DFT results

α-cristobalite SiO2(101) with 4.9 single silanols per nm², band of the symmetric C-H stretch of CH3 bonded to C (mixed with the symmetric C-H stretch of CH2 bonded to C and N; 2 modes per cell) at the reacting site after the step O-SiMe3* + SiH2(NEt2)2 → O-SiH2(NEt2)* + SiMe3(NEt2) (earlier: SiMe3(NMe2) binds at O-H and loses NMe2 as HNMe2), 1.6 nm² cell; r2SCAN+rVV10 (remark: such values missed their lab check in r2SCAN+rVV10; the product may have lower forms); harmonic wavenumber (intensity-weighted mean): 3019 cm-1; anharmonic wavenumber (Morse estimate): 2889 cm-1; harmonic wavenumber with D in place of H: 2170 cm-1